A slab model of the (100) surface of Pt3Ni (approximately 8 Å thick, with Co on the outermost Ni sites) was studied in HISS (remark: doubtful: the cells may be in different spin or electronic states, so their differences needn't come from the stated change), where its magnetic moment equals 0.65 μB/atom.
Within LDA, ordered GaP0.75Sb0.25 (010) in No. 8 (slab thickness = 7.9 Å) is found to have a VBM depth below vacuum of 5.32 eV.
MgSc3Au2 in P4/mmm was studied in r²SCAN+SOC, where its volume per atom equals 20.5 A^3/atom.
V_{W}^× in SrW2O6 in No. 12 (27-atom cell, μi = μi(pure element)) was studied in HSE06 (remark: doubtful), where its defect formation energy equals 0.21 eV.
Within HSE06, Mg_{Ge} in GeSb2Te4 in No. 160 (sublattice concentration 1/4) is found to have a computed maximum gap around the Fermi energy of 0.386 eV and a computed E_gap (HOMO-LUMO) of 0.386 eV.
Fe2Pt3Ni in No. 123 was studied in HSE06, where its magnetic moment equals 1.49 μB/atom.
Within PBEsol, V_{Ga}^× in Sc2AgGa in No. 123 (32-atom host supercell) is found to have an electronic density of states near the Fermi level (within about 0.4 eV) of 0.844 states/eV per atom.
Cu2HgSiSeTe3 in No. 8 was studied in r2SCAN, where its computed E_gap (HOMO-LUMO) equals 0.148 eV.
Within LAK, SnSTe in No. 109 is found to have an electronic density of states near the Fermi level (within about 0.4 eV) of 0.279 states/eV per atom.
A two-dimensional crystal of Cu2ZrS3 in No. 11 (layer count 3) was studied in BEEF-vdW, where its computed lowest direct bandgap equals 0.744 eV.
Within CHGNet 0.3.0 (machine-learned potential), CaFeO2Br in No. 12 is found to have a Debye characteristic temperature from elastic data of 268.9 K.
Within HSE06, Cr_{Ca} in scheelite-type CaMoO4 in No. 88 (sublattice concentration 1/4) is found to have a lattice parameter a of 5.192 Å, a c-axis lattice parameter of 11.53 Å, a mean dopant-site bond length (CN = 8) of 2.471 Å and a ΔV_atom/V_atom of -1.414 %.